Computed values

[HSE06+D3] ZrSSe (space group Pmn2_1), sheet, 3-layer slab: energy of cleavage = 0.25 J/m^2
[r²SCAN+D3(BJ)-ATM] Pt3PdSe8 (space group R-3m), sheet, 2-layer slab: energy of cleavage = 0.29 J/m^2
[r²SCAN+D3(BJ)] Bi2Sb2S3Te3 (space group Pm), sheet, 2-layer slab: energy of cleavage = 0.28 J/m^2
[DFT (LDA)] 1T-TiTe2 (space group P-3m1), sheet, 2 layers: energy of cleavage = 0.34 J/m^2